Calculated properties

With r²SCAN+rVV10, we obtain for a-Si₂₃.₇Al₅.₆Sr₄.₅Li₃.₈O₆₂.₃ (remark: a learned potential made the glass) a density ρ of 2.604 g cm⁻³, an elastic modulus of 67.1 GPa, a mean coordination of the cations of 4.28, an avg. bond length of 1.858 Å and an energy of formation from the elements of -3.04 eV per atom.
With r²SCAN+rVV10, we obtain for amorphous Zr41Hf32Al27 oxynitride with 17% N (remark: a learned potential made the glass) a density ρ of 6.469 g cm⁻³, an elastic modulus of 150 GPa, a mean coordination of the cations of 5.80, an avg. bond length of 2.070 Å and an energy of formation from the elements of -3.20 eV per atom.
Calculations on a-Si₂₄.₈Zr₆.₃P₂O₆₇ with DFT (r2SCAN) (remark: a learned potential made the glass) yield a static dielectric constant ε0 of 5.27.
Calculations on a-Sn₁₄.₈In₉.₅Si₈.₈Ga₂.₁O₆₄.₇ with r²SCAN with HSE06's shift (remark: a learned potential made the glass) yield a theoretical band gap energy by the Tauc method of 2.81 eV and a RI at 633 nm of 1.925.
With DFT (r2SCAN), we obtain for a-Al₂₀.₃Hf₁₂.₇Nb₃.₃O₆₃.₈ (remark: a learned potential made the glass) a static dielectric constant ε0 of 13.3.
Calculations on amorphous zirconium dioxide with DFT (r2SCAN) (remark: a learned potential made the glass) yield a static dielectric constant ε0 of 25.9.
With r²SCAN with HSE06's shift, we obtain for amorphous Ti57Nb43 oxide (remark: a learned potential made the glass) a theoretical band gap energy by the Tauc method of 4.08 eV and a RI at 633 nm of 2.316.
Calculations on a-Sr₂₁.₅Si₂₀.₆O₄₈N₉.₈ with hybrid DFT (HSE06) (remark: a learned potential made the glass) yield a theoretical electronic band gap taking tail states into account of 3.99 eV.
With r²SCAN+rVV10, we obtain for amorphous germanium-silicon-selenium (26 at.% Ge, 26 at.% Si and 48 at.% Se) (remark: a learned potential made the glass) a density ρ of 3.933 g cm⁻³, an elastic modulus of 29.6 GPa, a mean coordination of 3.03, an avg. bond length of 2.396 Å and an energy of formation from the elements of -0.185 eV per atom.
Calculations on Si-B-Mg-O-N glass (cation ratio Si:B:Mg = 70:16:14, N/(N+O) = 0.22) with r²SCAN+rVV10 (remark: a learned potential made the glass) yield an avg. bond length of 1.689 Å and an energy of formation from the elements of -2.43 eV per atom.
With r²SCAN with HSE06's shift, we obtain for amorphous Al50Si30Y20 oxide (remark: a learned potential made the glass) a theoretical band gap energy by the Tauc method of 6.25 eV and a RI at 633 nm of 1.660.
With DFT (r2SCAN), we obtain for amorphous Y33Al28Zr26Ti13 oxide (remark: a learned potential made the glass) a static dielectric constant ε0 of 19.2.
Calculations on amorphous Ge18Sb9Si9S64 with r²SCAN+D3 (remark: a learned potential made the glass) yield a form. energy of -0.368 eV per atom.
With r²SCAN+rVV10, we obtain for a-Ta₁₅.₇Hf₈.₆Si₆.₅O₆₉.₃ (remark: a learned potential made the glass) a density ρ of 6.970 g cm⁻³, an elastic modulus of 97.4 GPa, a mean coordination of the cations of 5.43, an avg. bond length of 1.947 Å and an energy of formation from the elements of -3.17 eV per atom.
With DFT (r2SCAN), we obtain for a-In₂₄.₇Si₈.₂Ge₄.₅O₆₂.₅ (remark: a learned potential made the glass) a static dielectric constant ε0 of 12.5.
Calculations on La₀.₆₁Si₀.₂Hf₀.₁₄Ta₀.₀₅Ox glass with r²SCAN with HSE06's shift (remark: a learned potential made the glass) yield a theoretical band gap energy by the Tauc method of 5.54 eV and a RI at 633 nm of 1.980.
With r²SCAN with HSE06's shift, we obtain for a-ITO (In:Sn = 52:48) (remark: a learned potential made the glass) a RI at 633 nm of 2.116.
Calculations on amorphous antimony-tellurium-sulfur (16 at.% Sb, 58 at.% Te and 26 at.% S) with r²SCAN with HSE06's shift (remark: a learned potential made the glass) yield a RI at 1550 nm of 4.346.
With r²SCAN+rVV10, we obtain for a-Al₁₂.₈Hf₁₂.₈Ti₉.₉O₆₄.₅ (remark: a learned potential made the glass) a density ρ of 6.120 g cm⁻³, an elastic modulus of 156 GPa, a mean coordination of the cations of 5.71, an avg. bond length of 1.983 Å and an energy of formation from the elements of -3.44 eV per atom.
With r²SCAN+rVV10, we obtain for a-(Sn₀.₇Hf₀.₃)O₂ (remark: a learned potential made the glass) a density ρ of 7.369 g cm⁻³, an elastic modulus of 127 GPa, a mean coordination of the cations of 6.11, an avg. bond length of 2.082 Å and an energy of formation from the elements of -2.31 eV per atom.
Calculations on a-Sn₁₅.₅In₁₀Al₉.₂Ga₂.₂O₆₃.₁ with r²SCAN with HSE06's shift (remark: a learned potential made the glass) yield a RI at 633 nm of 1.987.
Calculations on a-(Zr₀.₆₅Hf₀.₂₇Ge₀.₀₈)O₂ with r²SCAN+rVV10 (remark: a learned potential made the glass) yield a density ρ of 6.478 g cm⁻³, an elastic modulus of 120 GPa, a mean coordination of the cations of 6.33, an avg. bond length of 2.108 Å and an energy of formation from the elements of -3.51 eV per atom.
With a learned potential, we obtain for a-Si₁₆.₂La₁₃.₆Al₇O₆₃.₂ a density ρ of 4.072 g cm⁻³, an atom density of 69.21 atoms/nm³ and an average cation CN of 5.212.
With hybrid DFT (HSE06), we obtain for amorphous As15Te85 (remark: a learned potential made the glass) a theoretical band gap (tail states excluded) of 1.13 eV.